Formula	Space group	System	measured	Functional	Remark	Result
MnAu₂	C2/m	-	MnAu2 (body-centred tetragonal, I4/mmm): density = 15.33 g/cm³ (powder, Debye-Scherrer X-ray diffraction)	r²SCAN	-	density 14.85 g/cm³; mean distance to the nearest neighbour 2.775 Å; mean distance from Mn to its 12 nearest neighbours 2.911 Å
In₂Ni₄ScLa	P6̄m2	-	-	HSE	-	density of states within about 0.2 eV of the Fermi level 0.461 states/eV per atom; shear modulus (Hill average) 30.22 GPa; Young's modulus (Hill average) 81.68 GPa; elastic constant C11 151.2 GPa; elastic constant C12 94.22 GPa; elastic constant C13 57.21 GPa
Zn₃CdSeTe₃	R3m	pressure: 8 GPa	-	GGA-PBEsol	doubtful	mean electronic relative permittivity 8.505; long-wavelength refractive index (mean over directions) 2.916
SnCs₂H₆	Fm3̄m	-	-	PET-OMat-S (machine-learned potential)	-	longitudinal speed of sound in a polycrystal 2.275 km/s; transverse speed of sound in a polycrystal 1.266 km/s; elastic Debye temperature 152.8 K
Zn2SnSiBiAs3	P1	-	-	HISS+SOC	-	calculated band gap 0.78 eV
Mo₂Ti₂Se₅Te₃	P3m1	(0001) in-plane biaxial strain of +2%	-	vdW-DF3-opt1	-	density of states within about 0.4 eV of the Fermi level 0.397 states/eV per atom; energy relative to the unstrained cell 7.318 meV/atom; mean in-plane stress, positive in tension 2.587 GPa
LiSc2NbO6	R3	+3% biaxial strain in the (0001) plane	-	GGA-PBEsol	-	lowest optical phonon at the zone centre (negative if imaginary) 149.2 cm⁻¹
Al₂TeSe₄	I4/m	(001) in-plane biaxial strain of -1%	-	LDA	-	calculated smallest direct gap 1.768 eV
Sr2BiSb2	Immm	-	-	PBEsol+SOC	-	density of states within about 0.2 eV of the Fermi level 0.380 states/eV per atom
SnCdCu₂Te₄	I4̄2m	+0.8% uniaxial strain parallel to [001]	-	LDA	-	calculated band gap 0.00 eV
Au4Sc	I4/m	-	-	HSE	-	density of states within about 0.2 eV of the Fermi level 0.231 states/eV per atom
In3Ga2Sb3Te3	Pmm2	-	-	HSE	doubtful: it includes the strain energy of another functional's geometry	energy of mixing from Ga5Sb3Te3 and In5Sb3Te3 in the Pmm2 structure -2.346 meV/atom
SnSSe	I41md	-	-	GGA-PBEsol	-	lowest optical phonon at the zone centre (negative if imaginary) 48.92 cm⁻¹; mean lattice thermal conductivity at 300 K 4.095 W/(m K); lattice thermal conductivity across the c axis at 300 K 4.140 W/(m K); lattice thermal conductivity along the c axis at 300 K 4.006 W/(m K); mean lattice thermal conductivity at 300 K with a single isotope of each element 4.145 W/(m K)
SnAu₂MgSe₃Te	Cm	-	-	GGA-PBEsol	-	lowest optical phonon at the zone centre (negative if imaginary) -42.04 cm⁻¹
AlZnMg	Imma	-	-	r²SCAN	-	lattice constant a 5.209 Å; lattice constant b 5.436 Å; lattice constant c 7.321 Å; density 3.738 g/cm³; mean distance to the nearest neighbour 2.752 Å
Tl₄SiGe₃P₄	Cm	fixed Al₄SiGe₃P₄ cell	-	HSE	-	calculated band gap 0.75 eV